Computed values

Within HSE06, LaIBr [No. 160] is found to have a computed band gap of 0.77 eV.
Within r2SCAN, Ga3Ge2 [No. 12] is found to have a computed band gap of 0.00 eV.
BaW2O7 [No. 14] was studied in r2SCAN, where its computed band gap equals 3.52 eV.
TeO2 [P21/c] was studied in HSE06, where its computed band gap equals 3.85 eV. When TeO2 (P41212) is measured, the optical gap is 3.5 eV.